{"formula": "2×1 reconstruction of the clean Ge(001) surface", "case": "reaction H2O(g) → OH* + H* (dissociative adsorption) at the two atoms of one dimer (bare Ge and bare Ge), A = 2.56 nm² per surface cell", "xc": "rev-vdW-DF2//r²SCAN+rVV10", "remark": "not checked against measurements", "adsorption energy before reaction (negative if bound) [eV]": -0.48, "reaction energy (from the separated reactants to the product) [eV]": -0.89}
{"formula": "H-precovered AlN(000-1)", "case": "reaction H(g) + H* → H2(g) (abstraction by a radical) at a surface N atom, H coverage of 3/4 monolayer, surface supercell of 1.00 nm²", "xc": "RPBE//r²SCAN+rVV10", "remark": "not checked against measurements", "adsorption energy before reaction (negative if bound) [eV]": 0.06, "reaction energy (from the separated reactants to the separated products) [eV]": -0.05, "reaction energy (from the separated reactants to the adsorbed products, before desorption) [eV]": -0.02, "desorption energy of the gaseous product [eV]": -0.03}
{"formula": "α-cristobalite SiO2(101) with 4.9 single silanols per nm²", "case": "etch step (*NH)2(*O)SiF + H(g) → (*NH)(*O)SiHF + *NH• (H• breaking the Si-N back bond, from the Si side; NH in place of two of the site's O neighbours), 1.63 nm² cell", "xc": "ωB97M-V//r²SCAN+rVV10 with a CCSD(T) cluster correction", "remark": "not checked against measurements", "adsorption energy before reaction (negative if bound) [eV]": -0.01}
{"formula": "bare rutile SnO2(110)", "case": "etch step CH3F(g) → CH3 (on 1 O) + F (on 1 Sn) (CH3F breaking its C-F bond), 1.29 nm² cell", "xc": "rev-vdW-DF2//r²SCAN+rVV10", "remark": "not checked against measurements; sensitive to the slab's thickness", "adsorption energy before reaction (negative if bound) [eV]": -0.73, "reaction energy (from the separated reactants to the product) [eV]": -1.95}
{"formula": "bare Si(001)-2×1 surface with one C atom buried just below the reaction site", "case": "reaction SiH2Cl2(g) → SiHCl2* + H* (dissociative adsorption) at the two atoms of one dimer (bare Si and bare Si), A = 2.36 nm² per surface cell", "xc": "rev-vdW-DF2//r²SCAN+rVV10", "remark": "not checked against measurements", "adsorption energy before reaction (negative if bound) [eV]": -0.50, "reaction energy (from the separated reactants to the product) [eV]": -2.27}
{"formula": "F-terminated wurtzite ZnO(10-10) with 11.9 F/nm²", "case": "ligand transfer F* + Si(CH3)3(NMe2) → NMe2* + SiF(CH3)3, which hands NMe2 to a top Zn atom (originally bonded to 4 F and 1 O), surface area of 1.34 nm² per cell", "xc": "RPBE//r²SCAN+rVV10", "remark": "not checked against measurements; the surface is metastable, as it has a lower form", "adsorption energy before reaction (negative if bound) [eV]": -0.43, "reaction energy (from the separated reactants to the separated products) [eV]": -0.79, "reaction energy (from the separated reactants to the separated products, in the surface's lowest form found) [eV]": -0.38}
{"formula": "Si(111) capped by a monolayer of F, one on each topmost Si", "case": "etch step (*Si)3Si• + IF5(g) → (*Si)3SiF + IF4(g) (the dangling bond taking F from IF5), surface area of 1.15 nm² per cell", "xc": "RPBE//r²SCAN+rVV10", "remark": "not checked against measurements", "adsorption energy before reaction (negative if bound) [eV]": 0.18, "reaction energy (from the separated reactants to the separated products) [eV]": -1.91, "reaction energy (from the separated reactants to the adsorbed products, before desorption) [eV]": -1.37, "desorption energy of the gaseous product [eV]": -0.55}
{"formula": "HfF4 (100) with one HfF4 unit added", "case": "ligand transfer F* + Hhfac → hfac* + HF, which hands hfac to the added Hf atom (originally bonded to 6 F), surface area of 1.52 nm² per cell", "xc": "ωB97M-V//r²SCAN+rVV10", "remark": "not checked against measurements", "adsorption energy before reaction (negative if bound) [eV]": -1.26, "reaction energy (from the separated reactants to the adsorbed products, before desorption) [eV]": -0.83, "reaction energy (from the separated reactants to the separated products, in the surface's lowest form found) [eV]": -0.72}
{"formula": "clean α-MoO3(010)", "case": "etch step ClF3(g) → ClF2 (on 1 O) + F (on 1 Mo) (ClF3 breaking its Cl-F bond), surface area of 1.29 nm² per cell", "xc": "ωB97M-V//r²SCAN+rVV10", "remark": "not checked against measurements; the slab may be too thin", "adsorption energy before reaction (negative if bound) [eV]": -0.34, "reaction energy (from the separated reactants to the product) [eV]": 0.31}
{"formula": "bare Mo(110) facet", "case": "reaction Hf(NMe2)4 → Hf(NMe2)3* + NMe2* (dissociative adsorption), A = 1.12 nm² per surface cell", "xc": "rev-vdW-DF2//r²SCAN+rVV10", "remark": "not checked against measurements", "adsorption energy before reaction (negative if bound) [eV]": -3.24, "reaction energy (from the separated reactants to the product) [eV]": -3.37}
{"formula": "clean GaN (10-10) facet", "case": "reaction C3H8(g) → CH(CH3)2* + H* (dissociative adsorption; CH(CH3)2 goes to the Ga atom and H to the N atom) at two bonded surface atoms (bare Ga and bare N), A = 1.32 nm² per surface cell", "xc": "HSE06-D3(BJ)//r²SCAN+rVV10", "remark": "not checked against measurements", "adsorption energy before reaction (negative if bound) [eV]": -0.58, "reaction energy (from the separated reactants to the product) [eV]": -1.87}
{"formula": "amorphous Si3N4 with 4.3 NH2 and 4.3 NH per nm²", "case": "reaction N-H* + Hf(NMe2)4 → N-Hf(NMe2)3* + HNMe2 (first ligand exchange), A = 1.16 nm² per surface cell", "xc": "r²SCAN+rVV10", "remark": "not checked against measurements; a more strongly bound state lies off this path; one patch of a glass that a learned potential made", "adsorption energy before reaction (negative if bound) [eV]": -1.16}
{"formula": "clean Si(001)-2×1", "case": "reaction SiH4(g) → SiH3* + H* (dissociative adsorption; SiH3 goes to the As atom and H to the Si atom) at the two atoms of one dimer (bare Si and bare As), 2.36 nm² cell", "xc": "RPBE//r²SCAN+rVV10", "remark": "not checked against measurements", "adsorption energy before reaction (negative if bound) [eV]": 0.27, "reaction energy (from the separated reactants to the product) [eV]": -0.71}
{"formula": "hydroxylated m-HfO2(001) with 7.6 bridging OH groups per nm²", "case": "reaction O-H* + Ti(OiPr)4 → O-Ti(OiPr)3* + iPrOH (first ligand exchange), A = 1.06 nm² per surface cell", "xc": "rev-vdW-DF2//r²SCAN+rVV10", "remark": "not checked against measurements", "adsorption energy before reaction (negative if bound) [eV]": -2.00, "reaction energy (from the separated reactants to the separated products) [eV]": -1.59, "reaction energy (from the separated reactants to the separated products, at the best site found) [eV]": -1.99, "reaction energy (from the separated reactants to the adsorbed products, before desorption) [eV]": -2.15, "desorption energy of the gaseous product [eV]": 0.55}
{"formula": "OH-covered bixbyite Y2O3(111), bridging OH site density 3.1 per nm²", "case": "reaction O-H* + HfCl4 → O-HfCl3* + HCl (first ligand exchange), A = 1.94 nm² per surface cell", "xc": "r²SCAN+rVV10", "remark": "not checked against measurements", "adsorption energy before reaction (negative if bound) [eV]": -3.66}
{"formula": "bare Cu(111) facet", "case": "reaction SiH4 → SiH3* + H* (dissociative adsorption), A = 0.88 nm² per surface cell", "xc": "rev-vdW-DF2//r²SCAN+rVV10", "remark": "not checked against measurements", "adsorption energy before reaction (negative if bound) [eV]": -0.21, "reaction energy (from the separated reactants to the product) [eV]": -0.68}
{"formula": "Si0.5Ge0.5(100)-(2×1), with one F on each dimer atom", "case": "etch step F2(g) → F (on a further Ge and a further Si) + F (on the site's own Si), with the surface's Ge-Si parted (the first reaction of F2 near the Si-Ge dimer bond of (*Ge)2(*GeF)SiF), at a site where one Ge atom starts bonded to F at 1.74, Si at 2.40, Si at 2.41, Si at 2.46 Å, 1.22 nm² cell", "xc": "HSE06-D3(BJ)//r²SCAN+rVV10", "remark": "not checked against measurements; one random arrangement of the alloy", "adsorption energy before reaction (negative if bound) [eV]": 0.00, "reaction energy (from the separated reactants to the product) [eV]": -6.61}
{"formula": "clean (110) GaP", "case": "reaction PH3(g) → PH2* + H* (dissociative adsorption; PH2 goes to the Ga atom and H to the P atom) at two bonded surface atoms (bare Ga and bare P), in-plane supercell area of 1.25 nm²", "xc": "HSE06-D3(BJ)//r²SCAN+rVV10", "remark": "not checked against measurements", "adsorption energy before reaction (negative if bound) [eV]": -1.01, "reaction energy (from the separated reactants to the product) [eV]": -1.00}
{"formula": "2×1 reconstruction of the clean Ge(001) surface", "case": "reaction AsH3(g) → AsH2* + H* (dissociative adsorption; AsH2 goes to the Ga atom and H to the Ge atom) at the two atoms of one dimer (bare Ge and bare Ga), A = 2.56 nm² per surface cell", "xc": "r²SCAN+rVV10", "remark": "not checked against measurements; the adsorbed state is at another site", "adsorption energy before reaction (negative if bound) [eV]": -0.76}
{"formula": "bare W(110)", "case": "reaction ZnEt2 → ZnEt* + Et* (dissociative adsorption), 1.13 nm² cell", "xc": "RPBE//r²SCAN+rVV10", "remark": "not checked against measurements", "adsorption energy before reaction (negative if bound) [eV]": -0.48, "reaction energy (from the separated reactants to the product) [eV]": -1.32, "reaction energy (from the separated reactants to the product, at the best site found) [eV]": -1.33}
{"formula": "hydroxylated m-ZrO2(001) with 7.5 bridging OH groups per nm²", "case": "reaction O-H* + Hf(NMe2)4 → O-Hf(NMe2)3* + HNMe2 (first ligand exchange), A = 1.07 nm² per surface cell", "xc": "RPBE//r²SCAN+rVV10", "remark": "not checked against measurements; crowded by its periodic images", "adsorption energy before reaction (negative if bound) [eV]": 1.71}
{"formula": "amorphous Ta2O5 surface with an OH density of 4.7 nm⁻²", "case": "reaction O-Hf(NEtMe)3* + H2O → O-Hf(NEtMe)2(OH)* + HNEtMe (co-reactant's ligand exchange; following O-H* + Hf(NEtMe)4 → O-Hf(NEtMe)3* + HNEtMe; the grafted Hf is bonded to one O and one OH of the surface), A = 1.27 nm² per surface cell", "xc": "HSE06-D3(BJ)//r²SCAN+rVV10", "remark": "not checked against measurements; one patch of a glass that a learned potential made", "adsorption energy before reaction (negative if bound) [eV]": -0.84, "reaction energy (from the separated reactants to the separated products) [eV]": -0.10, "reaction energy (from the separated reactants to the separated products, at the best site found) [eV]": -0.58, "reaction energy (from the separated reactants to the adsorbed products, before desorption) [eV]": -0.99, "desorption energy of the gaseous product [eV]": 0.89}